Simulation summary

At the r²SCAN+rVV10 level, a surface Ge atom (bonded to 3 Ge, and to Pt of the adsorbate; 0.2 Å below the adsorbate-free surface's top heavy atom; one of 2 alike) beside intact adsorbed Pt(MeCp)Me3 on bare Ge(100), with buckled dimers (p(2×2)) (coverage 0.78 per nm²) (remark: partly dissociated, with a bond stretched by over 18%; at best metastable, as a reacted form is lower) shows a shortest bond length Ge-Ge of 2.45 Å, a longest bond length Ge-Ge of 2.54 Å and a bond length Ge-Pt (to the adsorbate) of 2.62 Å.